Computed values

Crystal; Space group; Functional; Mean free path of electrons at 300 K in r2SCAN [nm]
Ti6HgB8C; R3m, No. 160; phonons alone in r²SCAN, at 300 K; 22.8
SrCo2Al9; P6/mmm, No. 191; phonons alone in r²SCAN, at 300 K; 28.0
Sc6ZrN7; C2/m, No. 12; phonons alone in r²SCAN, at 300 K; 19.4
ScTi2N3; Immm, No. 71; phonons alone in r²SCAN, at 300 K; 5.0
Sc2NH2; P-3m1, No. 164; phonons alone in r²SCAN, at 300 K; 6.6
Zr8C3N4; C2/m, No. 12; phonons alone in r²SCAN, at 300 K; 10.6
ScZrInN; P63mc; phonons alone in r²SCAN, at 300 K; 16.6
Sc3P2S; P-3m1; phonons alone in r²SCAN, at 300 K; 14.2
Hf6CN; P-31c; phonons alone in r²SCAN, at 300 K; 2.0
Zr3VBeB7; P3m1, No. 156; phonons alone in r²SCAN, at 300 K; 31.6
Y3InS2; P6_3/mmc, No. 194; phonons alone in r²SCAN, at 300 K; 2.7
Ni3Be5; Im-3m, No. 229; phonons alone in r²SCAN, at 300 K; 9.1